Calculated properties

Na2NHSO3 in Pccn / r²SCAN / cell volume per atom 12.3 Å3/atom
RhFeAs6 in C2/m / r²SCAN / cell volume per atom 18.5 Å3/atom